Simulation summary

Task: estimate the GGA-PBEsol result for orthorhombic CaZrO3 (-0.8% uniaxial strain along [010]).
Answer: median energy of the optical transitions 7.949 eV, energy relative to the unstrained cell 0.717 meV/atom and uniaxial stress, positive in tension -2.023 GPa

Q: What does rev-vdW-DF2 give for CdI2-type HfS2 (+2% uniaxial strain along [0001])?
A: The hole mass (harmonic mean over directions) is 0.748 m_e, the energy relative to the unstrained cell is 0.762 meV/atom and the uniaxial stress, positive in tension is 0.670 GPa.

Q: What does GGA-PBEsol give for MgScInSiO6 (R3)?
A: The formation energy is -2.70 eV per atom.

Task: estimate the GW (G0W0@r2SCAN) result for Mg4ZnS5 (R3m) (+1.5% uniaxial strain along [11-20]).
Answer: theoretical band gap 4.39 eV

Q: What does r2SCAN0 give for SnGe3Se3Te (Amm2) (+2% biaxial strain in the (100) plane)?
A: The theoretical band gap is 0.99 eV.

Task: estimate the GGA-PBEsol result for Cs2Cu2HfSe4 (P2) (C222 order with 50% unlike pairs) (remark: doubtful: it relaxed to a cell whose proportions differ from the given one's by over 8%).
Answer: energy relative to the C222 order with 100% unlike pairs 47.27 meV/atom

Q: What does SCAN give for BaMgTe2 (P4/mmm) (remark: doubtful: the gap is so narrow that the bands may be inverted)?
A: The hole mass (harmonic mean over directions) is 0.255 m_e.

Q: What does SevenNet-0 (machine-learned potential) give for Cu2Cr2O7 (C2/m) (remark: doubtful: it relaxed to a cell whose proportions differ from the given one's by over 8%; without LO-TO splitting)?
A: The highest zone-center phonon frequency is 742 cm⁻¹.

Q: What does MEAM (force field) give for L12 PtNi3 (+2% biaxial strain in the (111) plane)?
A: The energy relative to the unstrained cell is 10.64 meV/atom and the mean in-plane stress, positive in tension is 6.750 GPa.

Q: What does r2SCAN+rVV10 give for romarchite (SnO)?
A: The density of states within about 0.2 eV of the Fermi level is 0.035 states/eV per atom.

Task: estimate the AFQMC result for Li2AlH5 (P4/mmm).
Answer: cohesive energy 2.473 eV/atom

Q: What does r²SCAN give for CrMo3C2N2 (P-6m2)?
A: The volume is 9.7 Å³ per atom.